DFT results

Rh2Ga2Ge (P-3m1), (10-10) surface, 10.7 Å film | r2SCAN | electron work function 4.6 eV
Mg-La-Zn-Al compound MgLa2Zn3Al4 (#21), Hg on the Al site (site 1 of 3), 1/12 substitution | WC (remark: doubtful: it includes the strain energy of another functional's geometry) | substitution energy E_sub 0.0 eV
I2PdSe6 (#2), two-dimensional structure, 3-layer slab | rVV10 | ionization potential (IP) 5.5 eV
Pd-Ni-Au-Sn compound PdNi2Au3Sn6 (#164), (10-10)-oriented surface, d_slab = 7.1 Å | PBEsol | electron work function 4.3 eV
manganese cobalt oxide (Mn2CoO6) (#162) | rev-vdW-DF2+SOC (remark: doubtful: the run may have ended in a false, metastable or unconverged electronic or spin state) | computed band gap 0.0 eV
Ta-V-Ni compound Ta2V3Ni (#166), Mo on the Ta site, 1/8 substitution | r2SCAN (remark: doubtful: it includes the strain energy of another functional's geometry) | substitution energy E_sub 0.4 eV
Ag2CuInS4 (I-4) | PET-OMAD-S (machine-learned potential) | wavenumber of the lowest-lying optical phonon at the Brillouin zone centre (negative if imaginary) 52.82 cm⁻¹
Ru-Ag-Cu compound Ru2AgCu3 (#38), (010)-oriented surface, d_slab = 7.5 Å | PBEsol | avg. NN distance rNN 2.409 Å | extent of the slab's atomic coordinates along the surface normal 6.409 Å | shortest interatomic distance 2.227 Å
(010) LiC2HO2 surface (#2), d_slab = 4.7 Å | HSE06 | computed smallest valence-to-conduction band gap at the same k-point 4.571 eV
zirconium aluminum oxide (Zr3Al2O) (#213), Cl on the O site, 1/4 substitution | HSE06 | near-Fermi-level density of states (DOS, window half-width ≈ 0.4 eV) 0.306 states/eV per atom
Cr-Ga-Al compound CrGaAl2 (#139), neutral antisite Al on the Ga sublattice, supercell of 32 atoms | HSE06 | near-Fermi-level density of states (DOS, window half-width ≈ 0.4 eV) 0.220 states/eV per atom | net spin magnetization integrated over the cell 0.014 μ_B | maximum local spin moment 3.306 μ_B
C2Hf4InSb, (11-20)-oriented film, ≈8-Å-thick layer, indices in the ordered crystal's lattice basis | LDA | electron work function 3.6 eV
Cu5Ge (C2/m) | HSE12s | computed band gap 0.0 eV
Sc3CoZn2 (P4/mmm), (110) surface, 4.5 Å film | BEEF-vdW | electron work function 3.6 eV
Ag-Au-Al compound Ag6Au2Al (#71) | EAM (force field) | V/N 17 Å^3/atom
rubidium potassium palladium bromide (RbKPdBr4) (#47), Ba on the Rb site, 1/8 substitution | HSE06 | substitution energy E_sub -1.7 eV